First-principles data

H-covered Si(111), reaction SiH3CH3(g) + H* → SiH2CH3* + H2(g) (exchange with a surface group; the two bonds swap partners) at a surface Si atom, 1.15 nm² cell by r2SCAN+rVV10 → d(Si–Si) at the TS (bond formed) 2.61 Å, d(H–H) at the TS (bond formed) 0.99 Å, TS bond length of the shorter of the two Si–H bonds that are cleaved 1.70 Å, TS bond length of the longer of the two Si–H bonds that are cleaved 1.86 Å, lower-bound estimate of the transition structure's imaginary frequency 981 cm⁻¹